Computed values

## palladium silicide (Pd₂Si) [P-62m, hexagonal], Fe₂P structure, under uniaxial tensile stress along [10-10]
r²SCAN results
remark: past the first instability in r2SCAN
transverse strain (perpendicular to the load and to [-12-10], at 5% tensile strain): -3.0 %
transverse strain (perpendicular to the load and to [-12-10], at 7.5% tensile strain): -5.2 %
transverse strain (perpendicular to the load and to [-12-10], at 10% tensile strain): -7.4 %
transverse strain (perpendicular to the load and to [-12-10], at 12.5% tensile strain): -10.2 %
transverse strain (perpendicular to the load and to [-12-10], at 15% tensile strain): -12.4 %
transverse strain (perpendicular to the load and to [-12-10], at 17.5% tensile strain): -13.9 %

## copper (Cu) [Fm-3m, cubic], ordered substitutional alloy with Ag occupying 1/16 of the Cu sites, Cu₁₅Ag (neutral, Im-3m), loaded in tension along [110] with the transverse and shear stresses relaxed
r²SCAN results
transverse strain (perpendicular to the load and to [001], at 1% tensile strain): 0.1 %
transverse strain (perpendicular to the load and to [001], at 2.5% tensile strain): 0.4 %
transverse strain (perpendicular to the load and to [001], at 5% tensile strain): 0.8 %
transverse strain (perpendicular to the load and to [001], at 6.2% tensile strain): 1.2 %
transverse strain (perpendicular to the load and to [001], at 7.5% tensile strain): 1.5 %
transverse strain (perpendicular to the load and to [001], at 8.1% tensile strain): 1.7 %

## silicon carbide (SiC) [P6₃mc, hexagonal], wurtzite phase, under uniaxial tensile stress in the [2-1-10] direction
r²SCAN results
transverse strain (perpendicular to the load and to [0001], at 30% tensile strain): -7.0 %
transverse strain (perpendicular to the load and to [0001], at 32.5% tensile strain): -8.1 %
transverse strain (perpendicular to the load and to [0001], at 35% tensile strain): -9.3 %

## tantalum disilicide (TaSi₂) [P6₂22, hexagonal], C40-type, [10-10] tensile loading, transverse and shear stresses relaxed
r²SCAN results
transverse strain (perpendicular to the load and to [-12-10], at 1% tensile strain): -0.2 %
transverse strain (perpendicular to the load and to [-12-10], at 2.5% tensile strain): -0.4 %
transverse strain (perpendicular to the load and to [-12-10], at 5% tensile strain): -0.8 %
transverse strain (perpendicular to the load and to [-12-10], at 7.5% tensile strain): -1.1 %
transverse strain (perpendicular to the load and to [-12-10], at 10% tensile strain): -1.4 %
transverse strain (perpendicular to the load and to [-12-10], at 12.5% tensile strain): -1.7 %